Calculated properties

Compound	Symmetry	Functional	Remark	Magnetic moment [μB per atom]
AlTiN	I41md	DFT-r2SCAN	-	0.0
AlAsO4	P-62c	r2SCAN+rVV10	-	0.0
AlPtY2	Amm2, no. 38	DFT-r2SCAN	-	0.0
Gd3O6Ru	Ia-3, no. 206	DFT-r2SCAN	the magnetic order is undecided	0.6
Ba3InN4Sc	Pnna, no. 52	DFT-r2SCAN	-	0.0
AlFe5	Cmmm, no. 65	DFT-r2SCAN	-	2.1
B2Co2O3Se3	P1, no. 1	r2SCAN+rVV10	the magnetic order is undecided	0.0
O4Sc3	P2/c, no. 13	DFT-r2SCAN	-	0.0
AlCuS2	Pna21, no. 33	DFT-HSE06	-	0.0
Tl3LuCd4Zn6Mn2Sc2S18	R-3m	DFT-r2SCAN	-	0.0
Mn4NbZr	R3m, no. 160	DFT-r2SCAN	-	0.8
LiLaTc2O6	R3	DFT-r2SCAN	-	0.0
LaMg2O5Sc	P21/c, no. 14	DFT-r2SCAN	-	0.0
Al2BGaN4	P42/mmc, no. 131	DFT-r2SCAN	-	0.0
AsGdO3	P63/mmc, no. 194	DFT-r2SCAN	-	0.0
Cu2Hg2Se5Sn	P21, no. 4	r2SCAN+rVV10	-	0.0